First-principles data

## a-In-Zn-O (cation ratio In:Zn = 1:1), O atom (bonded to 3 In and 1 Zn; 3.43 Å from the defect) at interstitial H (charge +1; as a hydroxyl; nearest metals Zn at 2.5 Å, Zn at 2.6 Å, Zn at 2.6 Å, Zn at 2.7 Å and Zn at 2.7 Å)
LAK on r2SCAN geometries results
remark: such values missed their lab check; a learned potential made the glass; the structure isn't a minimum in HSE06; includes a lasting rearrangement of the glass
quadrupole coupling C_Q of ¹⁷O: -1.73 MHz

## amorphous Ga-Zn oxide (Ga:Zn = 1:2), O atom (bonded to 2 Ga and 1 Zn at 1.82 to 1.94 Å), defect-free, quenched sample 1
r2SCAN with semicore states results
remark: such values missed their lab check; a learned potential made the glass; the sign means little, as η is near 1
quadrupole coupling C_Q of ¹⁷O: 4.69 MHz